Calculated properties

Au2Sc2Y (P4/mbm) was studied in DFT-r2SCAN, where its (ρλ)_max (worst transport axis) equals 19.1 ×10⁻¹⁶ Ω m² and its current spin polarization equals -5 %.
Within DFT-r2SCAN, LaCO (C2/m) is found to have an electron effective mass along [100] of 0.68 m_e, a conduction-band effective mass along b of 6.0 m_e and an electron effective mass perpendicular to the ab plane of 25 m_e.